TASK on r2SCAN+rVV10 geometries gives a hexagonal wurtzite Al0.67Sc0.33N(0001) slab between the Ti-terminated (111) surfaces of two TiN electrodes shorted together (8 cation planes thick, ordered alloy with zigzag chains of the rarer cation, rock-salt TiN strained to fit the film, abrupt single-domain model, with Ru in place of the metal of the electrode's first plane at its top interface, at the bottom electrode) (remark: the same calculation in r2SCAN+rVV10 missed its lab check; the electrode is strained by up to 5.6%; an electrode reconstructed; includes any change in the interface's bonding) a change in electron barrier height on polarisation reversal (pointing away from the electrode minus towards it) of -1.14 eV. DD-RSH-CAM predicts that Pb substituting for Ga (Pb(Ga)) in Ga3AlP4 (P-43m, No. 215) (chemically ordered alloy) (remark: this method missed its lab check on levels) has an emission FWHM at room temperature for hole capture in charge state 0 of 0.26 eV. TASK on r2SCAN+rVV10 geometries predicts that γ-InSe (R3m) doped with Br on 3.12% of the Se sites (5.3×10²⁰ cm⁻³) (bulk layered crystal, ordered array of neutral dopants, site bonded to 3 In in the upper half of its layer (along z), undoped r2SCAN+rVV10 lattice, site symmetry 3m, no SOC) (remark: the same calculation in HSE06 missed its lab check; another form is close in energy, and other methods may prefer it) has an increase in the optical gap ΔEg,opt (undoped host, rigid bands, equal electron density) of 0.831 eV, a rigid-band electron optical effective mass of the undoped host at equal carrier density of 0.398 m0 and a rigid-band unscreened plasma energy of the pristine host at equal electron density of 1.36 eV. HSE06-D3(BJ)//r2SCAN+rVV10 gives the reaction O-ZnEt* + H2O → O-Zn(OH)* + C2H6 (co-reactant's ligand exchange; following O-H* + ZnEt2 → O-ZnEt* + C2H6; the grafted Zn is bonded to one O and one OH of the surface) on rutile SnO2(110), hydroxylated with 4.7 terminal OH/nm² and 4.7 bridging OH/nm² (lateral cell area of 1.29 nm²) (remark: not checked against measurements; other bonds change too; sensitive to the slab's thickness) a net reaction energy including product desorption, from separated reactants to separated products of -0.89 eV, a reaction energy excluding product desorption (separated reactants to adsorbed products) of -1.31 eV and an E_des of the gaseous product of 0.42 eV. r²SCAN gives an ordered alloy with Bi on 1 of 8 As sites in GaAs (F-43m) (neutral Ga8As7Bi cell of symmetry F-43m, in shear on (111) along [11-2], other stresses relaxed) a volumetric strain at a shear strain of 21% of -0.7 %, a volumetric strain at a shear strain of 24.5% of -1.2 %, a volumetric strain at a shear strain of 28% of -1.7 %, a volumetric strain at a shear strain of 31.5% of -2.5 %, a volumetric strain at a shear strain of 35% of -3.2 % and a volumetric strain at a shear strain of 38.5% of -4.1 %. r2SCAN with semicore states gives an In atom (bonded to 4 O at 2.02 to 2.08 Å) in amorphous indium gallium oxide with an atomic In:Ga ratio of 1:5 (defect-free, melt-quenched sample 8) (remark: such values missed their lab check, which had only other elements; a learned potential made the glass) a ¹¹⁵In nuclear quadrupole coupling constant (C_Q) of 252 MHz. HSE06 on r2SCAN geometries predicts that a Zn atom (bonded to 4 O; 2.92 Å from the defect) at an O vacancy with one H 4.0 Å away (charge -1; as H on metal; the missing O was bonded to 2 Ga and 2 Zn; the metals nearest to the vacant site are Ga at 1.3 Å, Zn at 1.8 Å, Zn at 2.1 Å, Zn at 3.2 Å and Zn at 3.4 Å) in amorphous gallium zinc oxide with an atomic Ga:Zn ratio of 1:1 (remark: such values missed their lab check; a learned potential made the glass; metals trap two of the electrons) has a ⁶⁷Zn NQCC (C_Q) of -30.7 MHz. r2SCAN ΔSCF on r2SCAN+rVV10 geometries predicts that an N atom (bonded to 3 Co of the surface) of adsorbed atomic N on adsorbate-free Co(0001) (surface coverage 1.19 nm⁻²) has an EB(N 1s) (EF = 0, calibrated to one experimental line) of 396.21 eV. r2SCAN on HSE06 geometries gives F on O's site next to Si on Hf's site in monoclinic HfO2 (P21/c) (charge 0, spin 1/2, on the O site with 3 Hf at a mean 2.08 Å, about C1 symmetry, nucleus: F with 2 Hf at 2.07 to 2.19 Å, part of the defect, 2.54 Å from the atom with the most spin) (remark: in a test radical the isotropic part was over 25% off the all-electron value) a ¹⁹F isotropic hyperfine interaction A_iso of 361 MHz and an anisotropic ¹⁹F hyperfine constant b (A∥ = a + 2b) of 36.7 MHz. r2SCAN+rVV10 predicts that the reaction NH3(g) → NH2* + H* (dissociative adsorption; NH2 goes to the In atom and H to the N atom) at two bonded surface atoms (bare In and bare N) on clean (10-10) surface of GaN (lateral cell area of 1.32 nm²) (remark: this method missed its lab check on barriers) has an energy barrier measured from the adsorbed state of 0.83 eV, a saddle-point energy relative to the separated reactants of -0.85 eV and a reverse barrier height Eb,rev of 1.20 eV. HSE gives V_O near the orthorhombic HfO2(100)/amorphous SiO2 interface (5.9 Å deep in the a-SiO2 layer measured from interface 2, bonded to 2 Si) (remark: one site in one model; this method missed its lab check; includes rebonding) a 1D configuration coordinate offset ΔQ, charge states +2/0 of 14.0 amu^½ Å. rev-vdW-DF2 predicts that the reaction CpH* → (Cp)* + H* on Al-terminated Ni2Al3(10-11) (remark: this method missed its lab check) has an ETS − EIS, with the adsorbed reactant as initial state of 0.77 eV and a transition-state energy relative to the gas-phase reactant of -1.22 eV. HSE06-D3(BJ)//r2SCAN+rVV10 predicts that the reaction AlBr2* + F* + HBr(g) → AlBr3* + HF(g) at a top Al atom (originally bonded to 3 F and 3 O) on F-terminated α-Al2O3(0001) (10.2 F/nm²) (rebuilt surface, 1.37 nm² simulation cell) (remark: not checked against measurements; a state may be metastable; the surface has many rebuilt forms, and lower ones may exist) has a ΔE of ligand uptake of 0.44 eV. LAK on r2SCAN geometries gives an O atom (bonded to 1 Ga and 3 Zn; 3.06 Å from the defect) at interstitial H (charge -1; as H on metal; nearest metals Zn at 1.7 Å, Ga at 1.7 Å, Ga at 2.8 Å, Ga at 3.0 Å and Ga at 3.4 Å) in amorphous gallium zinc oxide with an atomic Ga:Zn ratio of 2:1 (remark: such values missed their lab check; a learned potential made the glass; usually not the lowest form at this charge) a nuclear quadrupole coupling constant C_Q of ¹⁷O of 1.94 MHz. optB88-vdW//rev-vdW-DF2 predicts that the reaction MoCp(CO)2(NO)* → Mo(CO)2(NO)* + (Cp)* on Mo(110) precovered with 6.8 O per nm² (1.75 nm² cell) (remark: the same calculation in rev-vdW-DF2 missed its lab check on clean surfaces' barriers; DFT didn't follow the whole path; the saddle is mainly another motion than the bond's breaking; the clean surface's value is doubtful) has a difference in gas-referenced transition-state energy between the covered and clean surfaces (covered − clean) of 1.54 eV. dielectric-dependent r2SCAN hybrid on r2SCAN geometries predicts that B on Ga's site at the Sb core of the 30° Shockley partial in GaSb (F-43m) (Burgers vector 1/6⟨112⟩, line along ⟨110⟩, glide plane (111), core structure: glide set, with its core atoms paired along the line, one defect per 17.3 Å of line) (remark: the same calculation in r2SCAN missed its lab check in Si; an electronic state is unsure) has an Eb to the dislocation (q = 0, Eb > 0 attractive) of 0.26 eV. r²SCAN predicts that an O atom (bonded to 2 Ga and 1 Zn; to 2 Ga and 2 Zn without the defect; 2.55 Å from the defect) at interstitial H (charge +1; as a hydroxyl; nearest metals Ga at 2.5 Å, Zn at 2.6 Å, Zn at 2.7 Å, Ga at 2.8 Å and Zn at 3.0 Å) in amorphous gallium zinc oxide with an atomic Ga:Zn ratio of 1:2 (remark: such values missed their lab check; a learned potential made the glass; includes a lasting rearrangement of the glass) has a nuclear quadrupole coupling constant C_Q of ¹⁷O of 3.54 MHz and an electric field gradient asymmetry parameter of 0.36. r²SCAN gives La diffusion by exchange with a vacancy in TaN (P-6m2, No. 187) (substitutional on the Ta site, paired with V_Ta) (remark: not checked against measurements; a structure wasn't relaxed in its final electronic state; activation energies built on it missed their lab check) a migration barrier within the (001) plane of 4.33 eV, an upper limit on the migration energy for diffusion in all three dimensions of 4.58 eV and a peak energy of the highest impurity–vacancy exchange step, measured from the most strongly bound impurity–vacancy pair of 1.02 eV. HSE predicts that Zn on Ga's site next to interstitial H in zinc-blende GaP (F-43m) (in its lowest form at each charge) (remark: not checked against measurements) has a hydrostatic strain-induced shift in formation energy for charge state q = 0 at ΔV/V = -1.5% of 79 meV, a hydrostatic strain-induced shift in formation energy for charge state q = 0 at ΔV/V = +1.5% of -78 meV, a strain-induced change in formation energy of the defect in charge state 0, most favourable orientation, (001) biaxial strain of +2% of -134 meV, a change in defect formation energy at -1% strain under uniaxial stress along [110] for charge state 0, most favorable orientation of 20 meV and a change in defect formation energy at +1% strain under uniaxial stress along [110] for charge state 0, most favorable orientation of -43 meV. DD-r2SCAN gives C substituting for La (C(La)) in hexagonal La2O3 (total spin moment of 1 μB in the -2 charge state and 2 μB in the -3 charge state, with a metastable structure in the -2 charge state) (remark: one charge is never the lowest (negative U); the same atoms are lower as another defect; one vibration describes it poorly; such values missed their lab check) a mean number of phonons emitted (Huang–Rhys factor) on relaxing in charge state -2 from the charge -3 geometry of 45, an effective phonon frequency ħΩ for charge state -2 in the -2/-3 configuration coordinate diagram of 26 meV, a mean number of phonons emitted (Huang–Rhys factor) on relaxing in charge state -3 from the charge -2 geometry of 32 and an effective phonon frequency ħΩ for charge state -3 in the -2/-3 configuration coordinate diagram of 35 meV. RPBE//r2SCAN+rVV10 predicts that the reaction N-GaCl2* + NH3 → N-GaCl(NH2)* + HCl (co-reactant's ligand exchange; following N-H* + GaCl3 → N-GaCl2* + HCl; the grafted Ga is bonded to one N and one NH2 of the surface) on (10-10) surface of GaN with one NH2 group on each outermost gallium atom and one hydrogen atom on each outermost nitrogen atom (lateral cell size 0.99 nm²) (remark: r2SCAN+rVV10 missed its lab check on barriers; a higher saddle may lie on the way) has a reaction barrier with respect to the adsorbed initial state of 0.80 eV, a relative energy of the TS (separated reactants = 0) of 0.74 eV, a reverse activation barrier, highest minimum-to-saddle-point rise of 0.60 eV and a maximum rise in energy from any state to a later one on the full reaction and desorption profile of 1.08 eV. binary-encounter-Bethe (BEB) theory on Hartree-Fock orbitals with an ωB97M-V threshold predicts that gaseous SeO2Cl (name: chlorodioxoselenium) (remark: this method missed its lab check; its ionization threshold is unsure) has a peak electron-impact TICS of 8.19 Å². one-shot HSE06 on r2SCAN+rVV10 orbitals and geometries predicts that a free-standing (111) film of 6 cation layers cut from polar orthorhombic (Pca21) ZrO2 (polar axis c, with 1 × (OH⁻ added on the positive face and H⁺ added on the negative face), doped with 1 Si for Zr per 46 Å² cell, dopants in the outermost cation layer at the polarization's negative face) (remark: the same calculation in r2SCAN+rVV10 missed its lab check; includes a lasting rearrangement of the host) has a dopant segregation energy referenced to the film's central layers (negative when segregation is favoured) of -1.413 eV per Si. HSE06 on r2SCAN geometries predicts that an O atom (bonded to 1 In and 2 Ga; 2.92 Å from the defect) at an O vacancy (charge +2; the missing O was bonded to 1 In, 2 Ga and 1 Zn; nearest metals In at 2.3 Å, Ga at 2.3 Å, Ga at 2.4 Å, Zn at 2.9 Å and Ga at 3.0 Å) in amorphous In-Ga-Zn oxide (In:Ga:Zn = 3:2:1) (remark: such values missed their lab check; a learned potential made the glass; the sign means little, as η is near 1) has a nuclear quadrupole coupling constant C_Q of ¹⁷O of 3.90 MHz. rev-vdW-DF2 predicts that an adlayer of atomic N on Al/Cu-terminated θ-CuAl2(101) (lateral cell area: 1.41 nm²) (remark: not checked against measurements; the surface itself rearranges; lies above a mixture of thinner and denser layers in rev-vdW-DF2) has an average formation energy per adsorbate at a coverage of 8.5 nm⁻², relative to gas-phase N2 of -1.03 eV. LAK on r2SCAN geometries gives an O atom (bonded to 3 Ga; 2.30 Å from the defect) at an O vacancy holding two H (charge 0; as two H on metals; the missing O was bonded to 3 Ga; nearest metals Ga at 1.7 Å, Ga at 2.1 Å, Ga at 2.9 Å, Ga at 3.2 Å and Ga at 3.5 Å) in Ga2O3 in the amorphous state (remark: such values missed their lab check; a learned potential made the glass) a nuclear quadrupole coupling constant C_Q of ¹⁷O of 5.27 MHz. rev-vdW-DF2 predicts that CH3O adsorbed on the Rh(111) surface with 1.9 preadsorbed Cp ligands per nm² (lateral cell area: 1.57 nm²) has a q_Bader(ads) of -0.46 e, a work-function difference between the surface with and without the adsorbate of -0.19 eV and an upper end of the adsorbate's harmonic vibrational spectrum of 2974 cm⁻¹. r2SCAN-D4/SMD//B3LYP-D4 predicts that the aqueous cleavage of the Y-O bond of Y(OH)2(H2O)-OY(OH)2(H2O) (a cluster model of Y2O3) by water (3 further explicit waters, in pure water, hydrolysis) (remark: this method missed its lab check; the change with temperature is unreliable; the metal has fewer neighbors than in many solids, so may react far more easily than its film; the metal may hold too few waters; ωB97M-V's barriers on metals are below measured ones; forms with a further bridge, which can be much lower, were left out) has a log₁₀(k_TST/s⁻¹) per bond (pure H₂O, 80 °C) of 8.1 and a log₁₀(k_TST/s⁻¹) per bond (pure H₂O, 160 °C) of 8.7. CCSD(T)//ωB97X-D3(BJ) gives the gas-phase dissociative ionization e⁻ + PMe2(NEt2) → PMe2⁺ + NEt2 + 2 e⁻ (remark: not checked against measurements) a thermodynamic threshold energy at 0 K of 10.92 eV. HISS predicts that an O dangling bond (backed by one Si) near the interface of SiO2 on the polar faces of 4H-SiC (3.3 Å into the amorphous SiO2 from interface 1, the Si face, (0001), of 4H-SiC against SiO2, total charge +1, reaction: O-H + H in a bond of the channel → bare O + H2) (remark: one path at one site in one model; the bonds that change differ from those named; an end point may not be fully relaxed; the path dips below its start; not checked against measurements) has an initial-state energy relative to the neutral DB, H2 gas and a hole at the 4H-SiC valence-band edge of -3.70 eV. optB88-vdW//rev-vdW-DF2 gives the reaction CH3CH* → CH3C* + H* on Ir(100) (remark: the same calculation in rev-vdW-DF2 missed its lab check) an ETS − EIS, with the adsorbed reactant as initial state of 0.27 eV. HSE gives Al on Si's site next to Al on Si's site in Si2N2O (Cmc21) (charge 0, spin 1, about C1 symmetry, nucleus: N with 1 Si at 1.73 Å and 2 Al at 1.86 to 1.87 Å, with the most spin) a PAW-sphere p spin population of the atom of 0.525 electrons.